Crystal & Symmetry & Method & Remark & E_form [eV/atom] \\
\hline
Au1 Ni1 P1 & No. 129 & revTPSS & - & -0.07 \\
As1 Lu1 O6 Sr2 & No. 225 & AM05 & - & -2.64 \\
Sc5N4 & R-3m & rVV10 & - & -1.82 \\
Hg1 Lu1 O1 S1 & No. 67 & SevenNet-0 (machine-learned potential) & - & -1.79 \\
Bi1 F5 Ge1 & No. 15 & LDA & doubtful: it includes the strain energy of another functional's geometry & -2.37 \\
barium pyrovanadate (Ba₂V₂O₇) & No. 12 & PBEsol & - & -2.81 \\
Al2 As4 In4 N1 Sb1 & No. 6 & PET-OMat-S (machine-learned potential) & - & -0.13 \\
RbVI6 & C2/m & PBEsol & - & -0.78 \\
S2 Se2 Sn5 Te1 & No. 160 & r2SCAN & - & -0.37 \\
B1 Hf2 Ni2 Rh3 Ti1 & No. 38 & PBEsol & - & -0.77 \\
C4 K1 N4 Na3 & No. 42 & LDA & doubtful: it includes the strain energy of another functional's geometry & -0.17 \\
CaYZn4 & Immm & PBEsol & - & -0.33 \\
Br6 Pb2 V1 & No. 12 & r2SCAN+rVV10 & - & -1.31 \\
Ag1 Cu1 F8 Sr2 & No. 69 & PBEsol & - & -2.62 \\
W4MoC5 & Amm2 & LDA & - & -0.24 \\
SrRu2O6 & P-31m & SOGGA11 & - & -1.22 \\